When ordered MgS0.5Te0.5(010) surface (space group Cm) (10.8 Å film) is calculated with SevenNet-l3i5 (machine-learned potential), the γ_surf is 0.32 J/m2. We ran GGA-PBE on NiCu(110) surface (space group C2/m) (7.2 Å film) and found that its γ_surf is 2.01 J/m2. We ran GGA-PBEsol on ordered PbZr0.5Ti0.5O3(010) surface (space group Amm2) (12.0 Å film) and found that its γ_surf is 0.82 J/m2. We ran PET-OMat-S (machine-learned potential) on CdMn3Te4(10-10) surface (space group P-3m1) (3.7 Å film) (remark: not the ground state) and found that its γ_surf is 0.35 J/m2. When AlB2-type molybdenum diboride(11-20) surface (7.5 Å film) is calculated with SevenNet-0 (machine-learned potential), the γ_surf is 1.21 J/m2. When copper(II) selenide(110) surface (space group F-43m) (7.6 Å film) is calculated with PBE+D3 (remark: doubtful: it includes the strain energy of another functional's geometry), the γ_surf is 0.72 J/m2. We ran PET-OMAD-S (machine-learned potential) on the (010) surface of GeSi2N4 (space group P21/m) (4.4 Å film) and found that its γ_surf is 2.66 J/m2. When orthorhombic cesium lead bromide(010) surface (6.8 Å film) is calculated with GGA-PBE (remark: doubtful: it includes the strain energy of another functional's geometry), the γ_surf is 0.15 J/m2. When nickel(111) surface (space group Fm-3m) (13.8 Å film) is calculated with GGA-PBE (remark: doubtful: it includes the strain energy of another functional's geometry), the γ_surf is 1.89 J/m2. Measurements on Ni (Fm-3m) find a mean surface energy of 1.94 J/m² (at melting point, in vacuum, zero creep). We ran CHGNet 0.3.0 (machine-learned potential) on beta-cobalt(110) surface (8.6 Å film) and found that its γ_surf is 1.71 J/m2. Measurements on Co (Fm-3m) find a mean surface energy of 2.282 J/m² (high temperature, near melting point). We ran GGA-PBE on CsCl-type RuTi(110) surface (10.8 Å film) (remark: doubtful: it includes the strain energy of another functional's geometry) and found that its γ_surf is 2.57 J/m2. We ran GGA-PBE on Rh2Co4Ni(100) surface (space group Imm2) (6.5 Å film) and found that its γ_surf is 2.22 J/m2. We ran LDA on B11 TiAg(110) surface (space group P4/nmm) (4.1 Å film) and found that its γ_surf is 1.88 J/m2. When the (100) surface of Ti2GeSi3 (space group C2) (4.2 Å film) is calculated with vdW-DF-cx (remark: doubtful: it includes the strain energy of another functional's geometry), the γ_surf is 1.85 J/m2. When Sc2Ni2Sn(100) surface (space group P4/mbm) (3.5 Å film) is calculated with LDA, the γ_surf is 1.94 J/m2. We ran revTPSS on SnPb2Mg3Se6(010) surface (space group C2/m) (18.5 Å film) (remark: doubtful: it includes the strain energy of another functional's geometry) and found that its γ_surf is 0.52 J/m2.